Simulation summary

SiO2-BaO glass (30 mol% BaO, balance SiO2) was studied in r2SCAN with HSE06's shift (remark: a learned potential made the glass), where its calculated Tauc gap energy ET equals 6.14 eV and its n at 633 nm equals 1.602. Within r2SCAN with HSE06's shift, Ge44Se34Te22 glass (remark: a learned potential made the glass) is found to have a n at 1550 nm of 3.793. Within HSE06, amorphous Si61Mg39 oxide (remark: a learned potential made the glass) is found to have a calculated energy gap including band tails of 5.58 eV. amorphous Hf76Al16Ti8 oxide was studied in r2SCAN with HSE06's shift (remark: a learned potential made the glass), where its calculated Tauc gap energy ET equals 4.31 eV and its n at 633 nm equals 2.050. Within r2SCAN+rVV10, amorphous As31Ge6Si6Se57 (remark: a learned potential made the glass) is found to have a material density of 4.199 g/cm^3, a Young modulus of 15.4 GPa, an average CN of 2.55, an average bond length of 2.401 Å and a formation energy per atom of -0.128 eV/atom. Within r2SCAN with HSE06's shift, amorphous Hf54Al26Sc20 oxide (remark: a learned potential made the glass) is found to have a calculated Tauc gap energy ET of 5.52 eV and a n at 633 nm of 2.007. Within r²SCAN, As27Ge43Se14Te16 glass (remark: a learned potential made the glass) is found to have a static relative permittivity of 23.4. Ge12Sb15Se63.5Te9.5 glass was studied in a learned potential, where its mass density ρm equals 4.673 g/cm^3 and its atomic density equals 31.53 atoms/nm³. Within r²SCAN, Hf0.57La0.43OxNy glass (N/(N+O) = 0.28) (remark: a learned potential made the glass) is found to have a static relative permittivity of 25.3. Within r2SCAN with HSE06's shift, amorphous Zr40Hf32Al28 oxynitride with 17% N (remark: a learned potential made the glass) is found to have a calculated Tauc gap energy ET of 3.98 eV and a n at 633 nm of 2.165. Ge30S13Se41Si16 glass was studied in r²SCAN (remark: a learned potential made the glass), where its static relative permittivity equals 14.2. Within r2SCAN with HSE06's shift, In2O3-ZnO-HfO2 glass (34.2 mol% In2O3 and 14.8 mol% HfO2, balance ZnO) (remark: a learned potential made the glass) is found to have a n at 633 nm of 2.102. B16Fe75Ta9 glass was studied in r²SCAN (remark: a learned potential made the glass), where its material density equals 8.736 g/cm^3, its average CN equals 12.2, its average bond length equals 2.530 Å and its formation energy per atom equals 0.0525 eV/atom. Ge46Se38Te16 glass was studied in r2SCAN with HSE06's shift (remark: a learned potential made the glass; this method failed a lab check: Tauc gap, between like materials), where its calculated Tauc gap energy ET equals 0.672 eV. amorphous As34Ga24Se42 was studied in r²SCAN (remark: a learned potential made the glass), where its static relative permittivity equals 13.9. Within r²SCAN, Zr0.62Hf0.2Si0.18O2 glass (remark: a learned potential made the glass) is found to have a static relative permittivity of 19.9. Ge29Se51.9Si10Te9.2 glass was studied in a learned potential, where its mass density ρm equals 4.190 g/cm^3, its atomic density equals 32.98 atoms/nm³ and its mean coordination number (MCN) equals 2.774. amorphous In59Ga30Ge11 oxide was studied in r2SCAN+rVV10 (remark: a learned potential made the glass), where its material density equals 6.171 g/cm^3, its Young modulus equals 110 GPa, its mean number of nearest neighbours around a cation equals 5.27, its average bond length equals 2.055 Å and its formation energy per atom equals -1.85 eV/atom. Al0.54La0.46OxNy glass (N/(N+O) = 0.38) was studied in r2SCAN+rVV10 (remark: a learned potential made the glass), where its material density equals 4.982 g/cm^3, its Young modulus equals 106 GPa, its mean number of nearest neighbours around a cation equals 5.18, its average bond length equals 2.241 Å and its formation energy per atom equals -2.64 eV/atom. Within r²SCAN, BaO/Al2O3-doped HfO2 glass (18.9 mol% BaO and 5.3 mol% Al2O3) (remark: a learned potential made the glass) is found to have a static relative permittivity of 15.7. Within r2SCAN with HSE06's shift, Ge20Si25Sn13Te42 glass (remark: a learned potential made the glass) is found to have a n at 1550 nm of 4.312. amorphous Hf61Ti39 oxide was studied in r2SCAN with HSE06's shift (remark: a learned potential made the glass), where its calculated Tauc gap energy ET equals 4.31 eV and its n at 633 nm equals 2.224. Within r2SCAN+rVV10, Hf0.83Al0.11La0.06O1.915 glass (remark: a learned potential made the glass) is found to have a material density of 8.737 g/cm^3, a Young modulus of 138 GPa, a mean number of nearest neighbours around a cation of 6.30, an average bond length of 2.111 Å and a formation energy per atom of -3.69 eV/atom. amorphous Ti50Te50 oxide was studied in r²SCAN (remark: a learned potential made the glass), where its static relative permittivity equals 22.4. Zr0.76Hf0.12Ti0.12O2 glass was studied in r²SCAN (remark: a learned potential made the glass), where its static relative permittivity equals 22.1. Within r²SCAN, Ta2O5-TiO2-Nb2O5-TeO2 glass (29.8 mol% TiO2, 28.4 mol% TeO2 and 5 mol% Nb2O5, balance Ta2O5) (remark: a learned potential made the glass) is found to have a static relative permittivity of 22.2. Within r2SCAN+rVV10, Ga16Te84 glass (remark: a learned potential made the glass) is found to have a material density of 5.544 g/cm^3, a Young modulus of 20.2 GPa, an average CN of 2.61, an average bond length of 2.749 Å and a formation energy per atom of -0.0429 eV/atom. As22Ge27Se51 glass was studied in r²SCAN (remark: a learned potential made the glass), where its static relative permittivity equals 11.7. amorphous Si91H9 at 2.364 g/cm³ was studied in r2SCAN+rVV10 (remark: a learned potential made the glass), where its Young modulus equals 112 GPa, its average bond length equals 2.336 Å, its formation energy per atom equals 0.264 eV/atom and its hydrostatic pressure equals 3.3 GPa. Within r2SCAN+rVV10, Ge40S23Te37 glass (remark: a learned potential made the glass) is found to have a material density of 4.720 g/cm^3, a Young modulus of 25.3 GPa, an average CN of 2.80, an average bond length of 2.517 Å and a formation energy per atom of -0.0600 eV/atom. Al2O3-Ta2O5-SiO2 glass (31 mol% Al2O3 and 24 mol% Ta2O5, balance SiO2) was studied in r²SCAN (remark: a learned potential made the glass), where its formation energy per atom equals -2.985 eV/atom. Si0.95Al0.05OxNy glass (N/(N+O) = 0.83) was studied in r²SCAN (remark: a learned potential made the glass), where its static relative permittivity equals 8.10.